Calculated properties

With r2SCAN meta-GGA, we obtain for Hf4Zr4In3 in #71 an interband ε2 (0.5 eV) of 54, an interband ε2 (0.75 eV) of 39, an interband ε2 (1 eV) of 35, an interband ε2 (1.25 eV) of 30, an interband ε2 (1.5 eV) of 26 and an interband ε2 (2 eV) of 21. Calculations on Cs2TiSeS2 in #63 with r²SCAN+rVV10 yield an energy above hull of 0.0 meV/atom, a cohesive energy of 4.19 eV/atom and a density of 4.01 g/cm³. Calculations on Ba3SmInS6 in R-3c with r²SCAN+rVV10 yield an elastic constant (C11) of 91.7 GPa, an elastic constant (C12) of 34.1 GPa, an elastic constant (C13) of 29.5 GPa, an elastic constant (C33) of 123 GPa, an elastic constant (C44) of 28.5 GPa and an elastic constant (C14) of 2.7 GPa. Calculations on LaNbRh2Bi2 in #31 with r2SCAN meta-GGA yield an electron density of states mass of 1.2 m_e, an effective density of conduction states at 300 K of 3.3e+19 per cm³, a distance to the next conduction band of 0.00 eV, a hole mass of 1.7 m_e, a hole density of states mass of 3.1 m_e and an effective density of valence states at 300 K of 1.4e+20 per cm³.